Simulation summary

With PBE0-D3(BJ)//ωB97X-D3(BJ), we obtain for dissociative electron attachment to gas-phase SnI2 yielding I⁻ and SnI (remark: not checked against measurements) a thermodynamic energy threshold E_thr at 0 K of -0.28 eV.
Calculations on B substituting for C (B_C) in 3C-silicon carbide (F-43m) (3C polytype, charge +1, spin 1, about C3v symmetry, nucleus: C with 4 Si at 1.88 to 1.89 Å, 6.16 Å from the atom with the most spin, mean of 6 alike) with PBEsol on HSE06 geometries (remark: the ground state is unsure) yield a carbon-13 contact hyperfine coupling of 1.06 MHz, an anisotropic ¹³C HFC A_aniso (A∥ = A_iso + 2A_aniso) of 1.11 MHz and a local spin population from Voronoi analysis of 0.020 electrons.
Calculations on an isolated pair of neutral Na and Ag atoms (lowest electronic state found, classical scattering by the repulsive part of the potential, Na striking Ag at rest, by laboratory energy) with scalar-relativistic r2SCAN (remark: not checked against measurements) yield a −(1/N)(dE/dx)_n at E = 121 eV of 124 eV Å², a −(1/N)(dE/dx)_n at E = 364 eV of 217 eV Å², a −(1/N)(dE/dx)_n at E = 1213 eV of 357 eV Å² and a −(1/N)(dE/dx)_n at E = 3639 eV of 508 eV Å².
Calculations on the hcp Ru(0001) / 3 atomic planes of Ta-terminated rock-salt TaN(111) / CsCl-type RuAl(110) junction (bottom-to-top order, 21:16:11 commensurate interface supercell (surface cells per layer), max. strain 2.7%, layer-to-layer twist of close-packed rows 11°, then 11°) with DFT-r2SCAN (remark: an idealized interface) yield a d_interlayer (TaN/top RuAl) of 2.32 angstrom, a shortest N–Al interatomic distance at the upper RuAl/TaN interface of 3.66 angstrom, a shortest N–Ru interatomic distance at the upper RuAl/TaN interface of 3.45 angstrom, a shortest Ta–Al interatomic distance at the upper RuAl/TaN interface of 2.64 angstrom and a shortest Ta–Ru interatomic distance at the upper RuAl/TaN interface of 2.38 angstrom.
With rev-vdW-DF2 on r2SCAN+rVV10 geometries, we obtain for one CO molecule in Si4O5N2 in the amorphous state (bottleneck site of one cell, centred 2 Å from the nearest atom of the original gas-free glass, encircled by 7 Si, 1 N and 6 O ring atoms, nearest contact carbon to nitrogen at 2.20 Å) (remark: not checked against measurements; a learned potential made the glass; for the intact gas, which may also react with the glass) an ETS − E_gas for permeation (TS: highest point of the easiest path through the glass, gas: free-gas reference state) of 2.57 eV and a bottleneck energy of the easiest diffusion path through the glass, relative to the most stable site of 2.64 eV.
With scalar-relativistic r2SCAN, we obtain for a free pair of neutral boron and rhodium atoms (energetically lowest electronic state obtained) an energy of the highest occupied orbital at an internuclear distance of 0.4 Å of -4.23 eV, an energy of the highest occupied orbital at an internuclear distance of 0.45 Å of -4.13 eV, an energy of the highest occupied orbital at an internuclear distance of 0.5 Å of -4.06 eV, an energy of the highest occupied orbital at an internuclear distance of 0.6 Å of -3.96 eV, an energy of the highest occupied orbital at an internuclear distance of 0.7 Å of -3.65 eV and an energy of the highest occupied orbital at an internuclear distance of 0.8 Å of -3.56 eV.
With RPBE//r2SCAN+rVV10, we obtain for the reaction H(g) → H(surface) on 1L-MoS2 after adsorption of 5.7 H/nm² (lateral cell area of 1.40 nm²) (remark: not checked against measurements; this coverage is unstable against its neighbours, or a lower structure was missed) an integral reaction energy at this coverage, averaged from zero coverage of -0.80 eV.
With DD-r2SCAN, we obtain for substitutional Co (Co_Ge) in Ge (germanium) (spin magnetic moments of 0 and 1 μB in charge states +1 and 0, respectively) (remark: may be a broken-symmetry spin state; one charge would lose its carrier to a band; this level is far from its measurements) a configuration-coordinate difference ΔQ between the q = +1 and q = 0 equilibrium geometries of 0.71 amu^½ Å and a max. atomic displacement, +1/0 of 0.02 angstrom.
With PBE0-D3(BJ), we obtain for the gas-phase reaction BiMeCl2 → BiCl2 + Me a r(Bi-C), leaving ligand, reactant geometry of 2.228 angstrom, a total Wiberg-Mayer bond order to the leaving ligand of 0.95, a compliance-based force constant of the bond that breaks of 190 N/m, a sum of Bader atomic charges over the leaving ligand in the reactant of -0.26 e and an electronic bond dissociation energy without fragment relaxation of 259 kJ/mol.
With r2SCAN+rVV10, we obtain for wurtzite GaN with 12.5% Zn and 12.5% Ti on the cation sublattice (no applied stress, one SQS realization with cell contents Ga36Zn6Ti6N48, uniformly poled (one domain)) an e33 (clamped-ion) of -0.97 C/m2, an e33 (internal-strain contribution) of 1.95 C/m2 and a frozen-ion elastic constant C33 of 427 GPa.
Calculations on one Kr atom in non-crystalline SiOCN with 11 atom % H (represented by Si40O40N18C10H14) (guest in the most stable position of one cell, its centre 2.87 Å from the nearest atom of the empty glass, nearest guest–host pair Kr–H at 2.81 Å) with r2SCAN+rVV10 (remark: not checked against measurements; the glass is a bond-switching model) yield an insertion energy (from the gas phase, negative when bound) of -0.35 eV and a zero-point energy correction to the solution energy of 0.01 eV.
With PBEsol (partly with r2SCAN force constants) + T-matrix and Boltzmann transport, we obtain for P substituting for Ge (P_Ge) in zinc-blende GeSi (modeled as ordered, charge state q = +1, no phonon scattering by electrons or holes) (remark: the same calculation in r2SCAN missed its lab check on dopants that give free carriers; the real, disordered material conducts heat much less well) a κph (T = 300 K, n_def = 1 × 10¹⁷ cm⁻³) of 109 W/m-K, a κ_lat(300 K) at a defect concentration of 1×10¹⁸ cm⁻³ of 108 W/m-K, a lattice thermal conductivity at 300 K for a defect concentration of 1 × 10¹⁹ cm⁻³ of 104 W/m-K, a phonon thermal conductivity at 300 K and a defect density of 1 × 10²⁰ cm⁻³ of 79.3 W/m-K and a κph (T = 300 K, n_def = 1 × 10²¹ cm⁻³) of 37.9 W/m-K.
With transition-state theory on PBE0-D3(BJ), we obtain for the gas-phase reaction InH2(iBu) → InH3 + Me2C=CH2 (remark: not checked against measurements) a log10[k∞(200 °C)/s⁻¹] of -1.1, a log10[k∞(300 °C)/s⁻¹] of 1.4 and a log10[k∞(400 °C)/s⁻¹] of 3.1.
With B3LYP-D4/C-PCM with no outer waters, we obtain for aqueous [CuF(H2O)5]⁺ (octahedral, doublet) an O–H bond length of the H with the most positive partial charge of 0.972 angstrom, a zero-point energy correction of 321.4 kJ/mol and a number of atoms directly bonded to the copper atom of 6.
Calculations on gaseous B(OiPr) (name: isopropoxoboron) with CCSD(T)//ωB97X-D3(BJ) (remark: not checked against measurements) yield a VIE of 8.99 eV and an adiabatic ionization energy of 8.64 eV.
With DFT-HSE06, we obtain for H in an interstitial position adjacent to substitutional Al (H_i–Al_C) in cubic C (carbon) (Fd-3m) (ground-state structure at each charge state q) (remark: the pair may not be bound) a relaxation volume in charge state -1 with the Fermi level at the valence band maximum of 14.9 Å³, a relaxation volume in charge state -1 with the Fermi level at the conduction band minimum of 14.1 Å³, a (dE_f/dε_∥)_min over orientations, (001) biaxial strain, tension positive, q = -1, EF = E_VBM of -820 meV/%, a maximum dE_f/dε over defect orientations for biaxial tensile strain in the (001) plane, q = -1, EF at the VBM of -674 meV/%, a minimum ∂E_form/∂ε over orientations, uniaxial tension along [110] with lateral relaxation, charge state -1, Fermi level at Ev of -520 meV/% and a maximum strain derivative of the defect formation energy over orientations, uniaxial tension along [110], charge state -1, Fermi level at the VBM of -287 meV/%.
Calculations on the reaction HI* + O* → OH* + I* on Ru/Si-terminated CsCl-type RuSi(110) with RPBE//rev-vdW-DF2 (remark: no saddle was found on the path) yield an energy of the highest point on the proposed path relative to the reactants adsorbed separately of 0.02 eV.
Calculations on an inhibitor layer of butyltrihydroxysilane (bound by Si(nBu)(OH)3 → SiC4H11O3* + H*, opening a bond of the surface) on SiOCH, modeled as methylated amorphous SiO2 with 2.8 Si-CH3 and 1.4 OH per nm² (lateral cell area: 1.45 nm²) with ωB97M-V//r2SCAN+rVV10 (remark: r2SCAN+rVV10 missed its lab check on layers' densities and losses; one patch of a glass that a learned potential made; the slab may have a lower form) yield a differential adsorption reaction energy per molecule, 0 → 0.7 molecules/nm² (negative = exothermic) of -1.65 eV, a differential adsorption reaction energy per molecule, 0.7 → 1.4 molecules/nm² (negative = exothermic) of -1.84 eV, a differential adsorption reaction energy per molecule, 1.4 → 2.1 molecules/nm² (negative = exothermic) of -1.57 eV and a differential adsorption reaction energy per molecule, 2.1 → 2.8 molecules/nm² (negative = exothermic) of -1.55 eV.
Calculations on SiHCl2(ads) → SiHCl(ads) + Cl(ads) on the Mo(110) surface with rev-vdW-DF2 (remark: this method missed its lab check; the saddle is mainly another motion than the bond's breaking) yield an Ea from the adsorbed reactant of 0.00 eV.
With transition-state theory on r2SCAN+rVV10, we obtain for the reaction O-[C5H13O2Si]* + HfCl4 → O-HfCl3* + [C5H13O2Si]Cl* at a full inhibitor layer of trimethoxy(propyl)silane (bound by Si(nPr)(OMe)3 + H* → SiC5H13O2* + CH4O; 2.0 per nm²), less one molecule per cell, on amorphous TiO2 surface with an OH density of 4.1 nm⁻² (1.46 nm² surface unit cell, gas-phase pressure of 10 Pa) (remark: not checked against measurements; one patch of a glass that a learned potential made; with estimated vibrations) a log10(ν / s⁻¹) of the reaction out of the adsorbed state at 250 °C of 13.1 and a log k (base 10, k in s⁻¹) for the surface reaction from the adsorbed state at 250 °C of -1.4.
Calculations on atomic F adsorbed on Ru(0001) precovered with 5.9 N per nm² (1.02 nm² cell) with rev-vdW-DF2 (remark: this method missed its lab check on clean surfaces) yield an E_ads (negative if bound) of -4.02 eV and a weakening of adsorption relative to the clean surface (positive if weaker) of 0.26 eV.
Calculations on atomic I adsorbed on Si-terminated C49-TiSi2(021) (axes a < c < b) with RPBE//rev-vdW-DF2 (remark: the same calculation in rev-vdW-DF2 missed its lab check on binding energies) yield a G_ads (harmonic), 10 Pa, 200 °C of -1.20 eV, a G_ads (harmonic), 10 Pa, 300 °C of -1.00 eV and a G_ads (harmonic), 10 Pa, 400 °C of -0.79 eV.
With PBE0-D3(BJ)//ωB97X-D3(BJ), we obtain for the gas-phase dissociative ionization e⁻ + GaCl2(NHtBu) → GaCl2⁺ + NHtBu + 2 e⁻ (remark: not checked against measurements) a thermodynamic energy threshold E_thr at 0 K of 11.49 eV.
Calculations on Na substituting for Ga (Na_Ga) in GaAs (gallium arsenide) (charge -2, atom: As with 3 Ga at 2.39 Å and 1 Na at 2.60 Å, 2.6 Å from the defect) with DFT-r2SCAN yield a ground-state partial charge on arsenic from Bader analysis of -0.79 e and a defect-induced change in the Bader charge on arsenic of -0.12 e.
With a collision-limit estimate on ωB97M(2)//PBE0-D3(BJ), we obtain for the gas-phase reaction W(CO)5(OH2) → W(CO)5 + H2O (remark: not checked against measurements) a maximum possible log10 k∞ at 200 °C, k∞ in s⁻¹ of 6.4, a maximum possible log10 k∞ at 300 °C, k∞ in s⁻¹ of 8.2 and a maximum possible log10 k∞ at 400 °C, k∞ in s⁻¹ of 9.4.
With rev-vdW-DF2, we obtain for the (111) surface plane of orthorhombic TiSi (titanium monosilicide) (Pnma) (outer planes as cut: Ti/Si/Ti/Ti at depths of 0.0/0.1/0.4/0.7 Å, axes: 6.5 × 3.6 × 5.0 Å) (remark: not checked against measurements) a specific surface energy (at mid-range chemical potentials) of 2.48 J/m2, a specific surface energy (Si-poor limit) of 2.40 J/m2 and a specific surface energy (Si-rich limit) of 2.56 J/m2.
With DFT-r2SCAN, we obtain for an O atom (bonded to 2 In and 2 Zn at 1.95 to 2.18 Å) in amorphous In-Ga-Zn-O (In:Ga:Zn = 3:1:1) (melt-quench model no. 3, without defects) (remark: such values missed their lab check; a learned potential made the glass) an oxygen-17 quadrupolar coupling C_Q of -2.11 MHz and an electric field gradient asymmetry parameter of 0.41.
Calculations on the Si(OH)F-Si + H2O2 reaction (aqueous Si-Si oxidation, Si(100) modeled as an edge of the H-terminated Si10 cage) (3 additional explicit water molecules, 1 M etchant, stepwise oxidation) with ωB97M-V/SMD//B3LYP-D4 (remark: this method missed its lab check) yield a ΔG‡(25 °C, largest rise from reactants or any earlier minimum) of 69.1 kJ/mol, a lg(k/s⁻¹) per bond from Eyring theory at 25 °C and c(etchant) = 1 mol/L of 0.7 and an Eyring log(k2/M⁻¹ s⁻¹) per bond at 25 °C and infinite dilution of 0.7.
Calculations on phosphorus-doped SiGe (F-43m) with a dopant concentration of 7.3×10²⁰ atoms/cm³ (3.12% of the germanium replaced) (chemically ordered alloy, periodic neutral impurities, r2SCAN lattice of the undoped host, spin-orbit coupling neglected) with LAK on r2SCAN geometries (remark: not checked against measurements) yield a band velocity renormalization v/v_undoped at the Fermi surface (corrected for Brillouin-zone folding) of 0.94, an unfolded spectral weight at the Fermi level of 85 %, a P contribution to the band at the Fermi level of 6.2 % and a projection of the pristine host band onto the atom the dopant replaces, at the Fermi surface of 1.7 %.
Calculations on defective TiO2 (structure type α-PbO2) with 1 O missing and 2 Ti substituted by Y in 12 f.u. (most stable configuration found, fully relaxed cell) with DFT (LDA) (remark: the same calculation in r2SCAN+rVV10 missed its lab check; the rutile cell can't hold a distortion that may lower it; the α-PbO2-type cell is partly reconstructed; these methods wrongly put other TiO2 phases below rutile; the α-PbO2-type cell's phonons weren't tested) yield an energy with the rutile phase taken as zero of -86.1 meV per formula unit.
With DD-PBE0 on HSE06 geometries, we obtain for Si on Hf's site next to a vacancy of O in monoclinic HfO2 (P21/c) (charge -1, spin 1/2, on the O site with 3 Hf at a mean 2.08 Å, about C1 symmetry, nucleus: O with 3 Hf at 2.06 to 2.11 Å, 2.83 Å from the atom with the most spin) a ¹⁷O isotropic hyperfine coupling constant of -36.8 MHz, an anisotropic ¹⁷O hyperfine coupling constant b (A∥ = a + 2b) of -3.96 MHz, a ¹⁷O NQCC of 1.12 MHz and a local spin population from Voronoi analysis of 0.044 electrons.
With DFT-r2SCAN, we obtain for tetragonal calcium iridium silicide (CaIrSi3) (I4mm) (r2SCAN-optimized geometry) a product of bulk resistivity and electron mean free path for current along a, with constant mean free path of 17.3 ×10⁻¹⁶ Ω m², a resistivity–mean free path product for transport along c, constant-λ approximation of 13.1 ×10⁻¹⁶ Ω m² and a ρλ (constant λ, from direction-averaged σ) of 15.6 ×10⁻¹⁶ Ω m².